First-principles data

Crystal & Space group & System & experimental value & Method & Remark & Result \\
\hline
SnGeSb4S8 & Cm & on the lattice of SnGeSb4Se8 & - & GGA-PBE & - & average nearest-neighbour interatomic distance 2.502 Å; average first-shell bond length around the S site 2.843 Å \\
monoclinic In$_5$PAs$_4$ & No. 8 & - & - & TPSS & - & computed band gap 0.00 eV \\
anatase (TiO$_2$) & - & pressure: 6 GPa & TiO2 (anatase, I41/amd) at ambient pressure: band gap 3.2 eV & HSE03 & - & computed band gap 3.32 eV \\
orthorhombic Ge$_2$Si & No. 44 & pressure: 2 GPa & - & GFN1-xTB (tight binding) & doubtful: the gap is so narrow that the bands may be inverted & harmonic average of the effective mass of holes over crystal directions 0.162 m0 \\
trigonal WMoSe$_2$Te$_2$ & No. 156 & under uniaxial strain of -1.6% in the [1-100] direction & - & GW (G0W0 from PBE) & doubtful & computed E$_g$^dir 1.738 eV \\
rhombohedral GaBAsSb & No. 160 & pressure: 2.5 GPa & - & LDA & - & unit cell dimension a 3.242 Å; cell parameter along the c axis 24.33 Å; theoretical density 6.236 g/cc; average nearest-neighbour interatomic distance 2.214 Å; minimum distance from As to its nearest neighbors 1.982 Å; longest As bond length in the first coordination shell 1.982 Å \\
hexagonal Ta$_2$NbC$_3$ & No. 189 & pressure: 4 GPa & - & GGA-PBEsol & - & unit cell dimension a 5.220 Å; cell parameter along the c axis 2.987 Å; theoretical density 11.56 g/cc; average nearest-neighbour interatomic distance 2.149 Å; mean distance between the carbon site and the 5 closest atoms 2.166 Å \\
rhombohedral MgZnO$_2$ & No. 166 & - & - & r²SCAN & - & energy difference ΔE with respect to the P4mm phase -0.29 meV/atom \\
tetragonal Cu$_2$MnSnS$_4$ & No. 82 & - & - & GGA-PBE & - & volume 20.8 Å³ per atom \\
tetragonal W$_3$MoO$_{12}$ & No. 75 & uniaxial strain ∥ [001]: +2%, transverse dimensions constant & - & GGA-PBE & - & E$_{strain}$ 1.833 meV/atom; uniaxial stress (+ tensile, − compressive) 1.596 GPa \\
tetragonal Fe$_6$Co$_6$PtNi & No. 99 & (100) in-plane biaxial strain of +0.5% & - & r²SCAN & - & near-Fermi-level density of states (DOS, window half-width ≈ 0.4 eV) 0.546 states/eV per atom; electron spin polarization in an energy window around E$_F$ -51.50 %; maximum site-projected spin moment 3.124 Bohr magnetons \\
Pb3ZnS3Se & Pm & - & - & PET-MAD-S 1.6+D3(BJ) (machine-learned potential) & - & volume 30.3 Å³ per atom \\